According to DFT-r2SCAN, orthorhombic V2CaBaO7 (#62) (at 300 K) has a median phonon MFP for thermal transport of 1.3 nm, a median velocity of the phonons responsible for heat conduction of 1.6 km s⁻¹ and a median relaxation time of heat-carrying phonons of 0.83 ps.
According to DFT-r2SCAN, tetragonal TaIrMgO6 (#102) (at 600 K) has a median phonon MFP for thermal transport of 31 nm, a median velocity of the phonons responsible for heat conduction of 3.1 km s⁻¹ and a median relaxation time of heat-carrying phonons of 9.9 ps.
According to r²SCAN+U, rhombohedral MoSiP3O11 (#167) (at 300 K) has a median phonon MFP for thermal transport of 65 nm, a median velocity of the phonons responsible for heat conduction of 3.1 km s⁻¹ and a median relaxation time of heat-carrying phonons of 21 ps.
At the DFT-r2SCAN level, rhombohedral RbTi2P3O12 (#167) (at 300 K) shows a median phonon MFP for thermal transport of 2.7 nm, a median velocity of the phonons responsible for heat conduction of 2.6 km s⁻¹ and a median relaxation time of heat-carrying phonons of 1.1 ps.
At the r²SCAN+rVV10 level, CaBi2O4 (C2/m) (at 600 K) shows a median phonon MFP for thermal transport of 6.1 nm, a median velocity of the phonons responsible for heat conduction of 2.2 km s⁻¹ and a median relaxation time of heat-carrying phonons of 3.2 ps.
At the DFT-r2SCAN level, monoclinic Cu2Li2TeO6 (#12) (at 300 K) shows a median phonon MFP for thermal transport of 34 nm, a median velocity of the phonons responsible for heat conduction of 3.3 km s⁻¹ and a median relaxation time of heat-carrying phonons of 9.5 ps.
At the DFT-r2SCAN level, Ga2AlN3 (Imm2) (at 300 K) shows a median phonon MFP for thermal transport of 380 nm, a median velocity of the phonons responsible for heat conduction of 4.7 km s⁻¹ and a median relaxation time of heat-carrying phonons of 78 ps.
According to r²SCAN+U, monoclinic MnY2F8 (#12) (at 300 K) has a median phonon MFP for thermal transport of 7.3 nm, a median velocity of the phonons responsible for heat conduction of 3.1 km s⁻¹ and a median relaxation time of heat-carrying phonons of 2.2 ps.
According to DFT-r2SCAN, orthorhombic Ga2BaO3S (#44) (at 300 K) has a median phonon MFP for thermal transport of 25 nm, a median velocity of the phonons responsible for heat conduction of 2.5 km s⁻¹ and a median relaxation time of heat-carrying phonons of 8.1 ps.
According to DFT-r2SCAN, CsCl-type AlRh (at 600 K) has a median phonon MFP for thermal transport of 22 nm, a median velocity of the phonons responsible for heat conduction of 3.1 km s⁻¹ and a median relaxation time of heat-carrying phonons of 6.5 ps.
According to DFT-r2SCAN, Bi2OS2 (Cmc21) (at 300 K) has a median phonon MFP for thermal transport of 13 nm, a median velocity of the phonons responsible for heat conduction of 1.6 km s⁻¹ and a median relaxation time of heat-carrying phonons of 8.0 ps.
At the DFT-r2SCAN level, monoclinic FePSe (#14) (at 300 K) shows a median phonon MFP for thermal transport of 89 nm, a median velocity of the phonons responsible for heat conduction of 3.9 km s⁻¹ and a median relaxation time of heat-carrying phonons of 21 ps.